At the DFT-PBEsol level, Tl2CsH3F6 (space group C2/m) shows an energy of mixing from CsHF2 and TlHF2 in the R-3m structure of -0.362 meV/atom and a highest zone-centre vibration of the computed cell of 1590 cm⁻¹.